reaction Cu(hfac)(cod)* → Cu(cod)* + hfac* on Al-terminated θ-CuAl2(001) precovered with 15.9 Al per nm², 1.83 nm² cell, cod: 1,5-cyclooctadiene, hfac: hexafluoroacetylacetonate by harmonic transition-state theory on RPBE//rev-vdW-DF2 (remark: the surface itself rearranges; the saddle has no imaginary mode on a rigid slab; may be too fast, as any rise to the separated fragments isn't counted) -> log10 of the forward rate coefficient in s⁻¹ at 200 °C 10.9, log10 of the forward rate coefficient in s⁻¹ at 300 °C 11.2, log10 of the forward rate coefficient in s⁻¹ at 400 °C 11.4
Hf(CH3)2* + H* -> Hf(CH3)* + CH4* on Hf/N-terminated HfN (100) by harmonic transition-state theory on optB88-vdW//rev-vdW-DF2 (remark: the same calculation in rev-vdW-DF2 missed its lab check on barriers; only an estimate, as no saddle converged) -> log10 of the forward rate coefficient in s⁻¹ per surface site at 200 °C, for unit coverages of the reactants -1.1, log10 of the forward rate coefficient in s⁻¹ per surface site at 300 °C, for unit coverages of the reactants 1.7, log10 of the forward rate coefficient in s⁻¹ per surface site at 400 °C, for unit coverages of the reactants 3.6, log10 of the reverse rate constant in s⁻¹ at 300 °C, per site at unit coverages 11.9
surface reaction RhO(chd)(ads) → RhO(ads) + chd(ads) on Rh(100), chd: 1,3-cyclohexadiene by harmonic transition-state theory on rev-vdW-DF2 (remark: this method missed its lab check on barriers) -> log10 of the forward rate coefficient in s⁻¹ at 200 °C 7.8, log10 of the forward rate coefficient in s⁻¹ at 300 °C 8.6, log10 of the forward rate coefficient in s⁻¹ at 400 °C 9.2, log10 of the reverse rate constant in s⁻¹ at 300 °C, per site at unit coverages 8.2
reaction MoO2(acac)2* → MoO2(CH3C(O)CHC(CH2)O)(acac)* + H* on Mo(321) precovered with 5.4 Si per nm², 1.67 nm² cell, acac: acetylacetonate by harmonic transition-state theory on RPBE//rev-vdW-DF2 (remark: may be too fast, as any rise to the separated fragments isn't counted) -> log10 of the forward rate coefficient in s⁻¹ at 200 °C 3.2, log10 of the forward rate coefficient in s⁻¹ at 300 °C 4.8, log10 of the forward rate coefficient in s⁻¹ at 400 °C 5.9, log10 of the reactive sticking probability at 300 °C -5.1
the reaction SiH3Cl* → SiH2Cl* + H* on Si-terminated tetragonal WSi2(112) precovered with 12.9 O per nm², 1.24 nm² cell by harmonic transition-state theory on RPBE//rev-vdW-DF2 (remark: the surface itself rearranges; it may split as it lands; may include a further rebuilding of the surface; the reactant is unbound in this method, so this means little) -> log10 of the forward rate coefficient in s⁻¹ at 200 °C -3.4, log10 of the forward rate coefficient in s⁻¹ at 300 °C -0.7, log10 of the forward rate coefficient in s⁻¹ at 400 °C 1.2
formation of IrO* and hfac* from IrO(hfac)* on the Ir(100) substrate, hfac: hexafluoroacetylacetonate by harmonic transition-state theory on optB88-vdW//rev-vdW-DF2 (remark: the same calculation in rev-vdW-DF2 missed its lab check on barriers; the saddle is mainly another motion than the bond's breaking) -> log10 of the forward rate coefficient in s⁻¹ at 200 °C 8.6, log10 of the forward rate coefficient in s⁻¹ at 300 °C 9.4, log10 of the forward rate coefficient in s⁻¹ at 400 °C 9.9, log10 of the reverse rate constant in s⁻¹ at 300 °C, per site at unit coverages -0.6
reaction Ni(Cp)* → Ni* + (Cp)* on Al-terminated NiAl(100) by harmonic transition-state theory on optB88-vdW//rev-vdW-DF2 (remark: the same calculation in rev-vdW-DF2 missed its lab check on barriers; a much lower path may exist; the saddle is mainly another motion than the bond's breaking) -> log10 of the forward rate coefficient in s⁻¹ at 200 °C 3.3, log10 of the forward rate coefficient in s⁻¹ at 300 °C 4.9, log10 of the forward rate coefficient in s⁻¹ at 400 °C 6.0, log10 of the reverse rate constant in s⁻¹ at 300 °C, per site at unit coverages 4.0
the reaction Ir(CH2CHCH2)* → Ir* + CH2CHCH2* on Si-terminated IrSi(011) (axes b < a < c) precovered with 15.3 Si per nm², 1.57 nm² cell by harmonic transition-state theory on rev-vdW-DF2 (remark: this method missed its lab check on clean surfaces' barriers; the surface itself rearranges; an adsorbed state may be short-lived; the layer is metastable; no saddle was found on the path) -> log10 of the forward rate coefficient in s⁻¹ at 200 °C 8.1, log10 of the forward rate coefficient in s⁻¹ at 300 °C 9.3, log10 of the forward rate coefficient in s⁻¹ at 400 °C 9.9, log10 of the reverse rate constant in s⁻¹ at 300 °C, per site at unit coverages 13.0
scission of CH3OH* into CH3* and OH* on Al-terminated ZrAl3 (110) in the D0₂₃ (ZrAl3-type) structure by harmonic transition-state theory on r²SCAN+rVV10//rev-vdW-DF2 (remark: the same calculation in rev-vdW-DF2 missed its lab check on barriers; a lower path, on which other bonds change too, may exist) -> log10 of the forward rate coefficient in s⁻¹ at 200 °C -0.4, log10 of the forward rate coefficient in s⁻¹ at 300 °C 2.0, log10 of the forward rate coefficient in s⁻¹ at 400 °C 3.6, log10 of the reverse rate constant in s⁻¹ at 300 °C, per site at unit coverages -15.6, log10 of the reactive sticking probability at 300 °C -7.0
reaction Ti(N(CH3)2)2Cl2* → Ti(CH3NCH2)(N(CH3)2)Cl2* + H* on Al-terminated γ-TiAl(110) precovered with 5.8 C2H5 per nm², in-plane cell area 1.37 nm² by harmonic transition-state theory on optB88-vdW//rev-vdW-DF2 (remark: the same calculation in rev-vdW-DF2 missed its lab check on clean surfaces' barriers; the surface itself rearranges; may include a further rebuilding of the surface; may be too fast, as any rise to the separated fragments isn't counted) -> log10 of the forward rate coefficient in s⁻¹ at 200 °C -7.9, log10 of the forward rate coefficient in s⁻¹ at 300 °C -4.4, log10 of the forward rate coefficient in s⁻¹ at 400 °C -1.9, log10(s_r) at 300 °C, with s_r the reactive sticking coefficient without blocking by the layer -15.4
adsorbed CH2NCH → adsorbed CH2NC + adsorbed H on η2-CuAl(001) with Al/Cu termination, lattice axes labelled so that b < c < a by harmonic transition-state theory on rev-vdW-DF2 (remark: this method missed its lab check on barriers) -> log10 of the forward rate coefficient in s⁻¹ at 200 °C -1.2, log10 of the forward rate coefficient in s⁻¹ at 300 °C 1.5, log10 of the forward rate coefficient in s⁻¹ at 400 °C 3.3, log10 of the reverse rate constant in s⁻¹ at 300 °C, per site at unit coverages 7.0
formation of CH3CH(CH3)CH3* and RuCl3* from Ru(CH3CH(CH2)CH3)Cl3* and H* on the Al/Ru-terminated (110) facet of RuAl by harmonic transition-state theory on RPBE//rev-vdW-DF2 -> log10 of the forward rate coefficient in s⁻¹ per surface site at 200 °C, for unit coverages of the reactants 4.5, log10 of the forward rate coefficient in s⁻¹ per surface site at 300 °C, for unit coverages of the reactants 6.1, log10 of the forward rate coefficient in s⁻¹ per surface site at 400 °C, for unit coverages of the reactants 7.3, log10 of the reverse rate constant in s⁻¹ at 300 °C, per site at unit coverages 6.9